{"formula": "Hf4C2TeSe", "sg": "R3m", "case": "1 + 1 superlattice", "xc": "PBEsol", "cell volume per atom [Å³/atom]": 16.2}
{"formula": "Fe3Co3Ni2", "sg": "P2/c", "case": "2 + 2 superlattice", "xc": "EAM (force field)", "cell volume per atom [Å³/atom]": 11.2}
{"formula": "RuLaGe", "sg": "P4/nmm, no. 129", "xc": "HSE06", "bulk modulus [GPa]": 72}
{"formula": "TiZrMg2O6", "sg": "R3, no. 146", "case": "SL with (m, n) = (2, 2)", "xc": "HSE06", "cell volume per atom [Å³/atom]": 10.8}
{"formula": "NaLaNiCuAs2", "sg": "P-6m2", "case": "2 + 2 superlattice", "xc": "SevenNet-l3i5 (machine-learned potential)", "elastic stiffness coefficient c44 [GPa]": 20.72, "Poisson's ratio (Hill)": 0.275, "aggregate compressional wave velocity V_P [km s⁻¹]": 3.588, "speed of sound (shear waves, polycrystal) [km s⁻¹]": 1.998, "θ_D^el [K]": 242.6}
{"formula": "CsErS2", "sg": "R-3m", "xc": "LDA", "DOS near E_F (about ±0.4 eV) [states/eV per atom]": 2.136, "electron spin polarization in an energy window around E_F [%]": -94.94, "highest spin moment of any atom [μ_B]": 2.697}
{"formula": "VFe2Pt2", "sg": "C2/m", "xc": "PBEsol", "remark": "doubtful", "calculated E_gap [eV]": 0.00}
{"formula": "Al4IrCu", "sg": "P4/mmm, no. 123", "case": "SL with (m, n) = (1, 1)", "xc": "r2SCAN", "cell volume per atom [Å³/atom]": 16.3}
{"formula": "nickel dioxide", "case": "two-dimensional (2D) nanosheet, bilayer, 0° twist, O atop Ni", "xc": "HSE06+D3", "E_vac − E_CBM [eV]": 6.80}
{"formula": "TaNbCSe2", "case": "sheet, two layers, turned 180°, Se over C", "xc": "v2-sregTM", "DOS near E_F (about ±0.2 eV) [states/eV per atom]": 0.230}
{"formula": "Cu4PbCaO6", "sg": "Pmm2, no. 25", "case": "SL with (m, n) = (1, 1)", "xc": "HSE06", "cell volume per atom [Å³/atom]": 13.4}
{"formula": "AgKRbP", "sg": "Ama2, no. 40", "xc": "PBEsol", "remark": "doubtful: two programs disagree under PBEsol", "m_h* (harmonic average over directions) [m0]": 2.078}
{"formula": "W2Pt2AlCu", "sg": "P21/m", "case": "2 + 2 superlattice", "xc": "MN15-L", "calculated E_gap [eV]": 0.00}
{"formula": "wolframite-type magnesium tungstate", "xc": "HISS", "m_h* (harmonic average over directions) [m0]": 2.274}
{"formula": "CeZrS4", "sg": "P4/nmm", "case": "2 + 2 superlattice", "xc": "MS-PBEl", "E_onset (α = 10 μm⁻¹) [eV]": 1.306, "reflectivity R(λ = 589 nm) [%]": 35.66, "optical constant n at 589 nm": 3.050, "Im(ñ) at 589 nm": 1.600, "optical constant n at 193 nm": 1.931, "Im(ñ) at 193 nm": 1.699}
{"formula": "Zn2Au2YMg", "sg": "P-3m1, no. 164", "xc": "LDA", "calculated E_gap [eV]": 0.00}